Computed values

Cs2UO4 (cesium uranate) (space group I4/mmm), (100) slab, 4.4 Å thick / GGA-PBEsol / ionisation energy: 3.71 eV
NaCuZrTe3(100) (space group Pnma), 22.1 Å thick / r²SCAN / ionisation energy: 3.64 eV
AsSBr (space group P2_1/m), nanosheet, 3 monolayers / HISS / ionisation energy: 6.95 eV
Li2PbF6 (lithium hexafluoroplumbate) (space group P-31m), (11-20) slab, 7.6 Å thick / HSE / ionisation energy: 9.16 eV
Ca2MoO5(100) (space group C2), 4.3 Å thick / GGA-PBEsol / ionisation energy: 5.02 eV
MgV2O2F8 (space group C2/m), sheet, 3 layers / LDA / ionisation energy: 9.93 eV
Li2SeI6 (space group R-3), nanosheet, 3 monolayers / LDA / ionisation energy: 6.47 eV
NiTeO4(110) (space group Imma), 6.4 Å thick / HISS (remark: not the ground state) / ionisation energy: 7.38 eV
Cd4HgTe5 (space group Cm), (010) surface, 4.6 Å film / r²SCAN / ionisation energy: 5.53 eV
K2CuNbSe4(100) (space group Fddd), 5.7 Å thick / r²SCAN / ionisation energy: 4.10 eV
ZnInAsSe(11-20) (space group R3m), 12.5 Å thick / r2SCAN+SOC / ionisation energy: 5.42 eV
RbAu2PSe4 (space group I222), (001) surface, 13.1 Å film / HSE / ionisation energy: 5.85 eV
ordered TaWS3.5Se0.5 (space group Cm), nanosheet, 2 monolayers / r2SCAN+D3(BJ) (remark: doubtful) / ionisation energy: 5.85 eV
NbSe2I2 (space group C2/m), nanosheet, 1-layer slab / HSE12 / ionisation energy: 5.99 eV
ordered InTe0.375Se0.375S0.25, nanosheet / GGA-PBEsol / ionisation energy: 5.76 eV
PbB2Se4(100) (space group I422), 11.1 Å thick / GGA-PBEsol / ionisation energy: 5.46 eV
double perovskite lanthanum zinc titanate(010), 8.4 Å thick / GGA-PBEsol / ionisation energy: 5.86 eV
Be2ZnSe3 (space group Cc), (010) surface, 5.6 Å film / HSEsol / ionisation energy: 6.49 eV
Rb2PdF3Br(110) (space group Amm2), 3.6 Å thick / HISS (remark: doubtful: the cells may differ in a second way, such as a distortion that only some of them made, so their differences needn't come from the stated change) / ionisation energy: 6.96 eV
SrTcO3, (110) film, about 10 Å thick (on the ordered crystal's own axes) / HSEsol / ionisation energy: 4.46 eV
Ba2AuP, (110) film, about 8 Å thick (on the ordered crystal's own axes) / GGA-PBEsol / ionisation energy: 3.00 eV
CoO8Cl2, sheet / HSE12s / ionisation energy: 10.23 eV
KIrS2, thin (11-20)-oriented layer, roughly 11 angstroms thick, using the ordered phase's crystallographic axes / sX-LDA / ionisation energy: 4.14 eV
Sc2Zn2O5 (space group P-3m1), (10-10) surface, 11.0 Å film / r2SCAN+D3(BJ)-ATM / ionisation energy: 5.92 eV
HfSSe (space group C2/m), nanosheet, 3 monolayers / vdW-DF-cx / ionisation energy: 5.90 eV
RbBrF2(11-20) (space group R-3m), 4.6 Å thick / HSE12s / ionisation energy: 7.70 eV
ordered GeS0.5Te0.5(110) (space group P2_1/m), 13.1 Å thick / GGA-PBEsol / ionisation energy: 4.87 eV
ScGa2N3(110) (space group Cmc2_1), 9.7 Å thick / LDA / ionisation energy: 5.13 eV
NaAuC2(110) (space group P4/mmm), 5.3 Å thick / r²SCAN / ionisation energy: 5.65 eV
ordered Sn0.25Si0.25Ge0.5(10-10) (space group P-3m1), H-terminated 10.7 Å slab / SOGGA / ionisation energy: 4.23 eV
Th2N2S(11-20) (space group P-3m1), 12.0 Å thick / HSE / ionisation energy: 4.16 eV
Cs2Rb2HgBi2 (space group R-3m), (11-20) surface, 12.7 Å film / r²SCAN / ionisation energy: 2.68 eV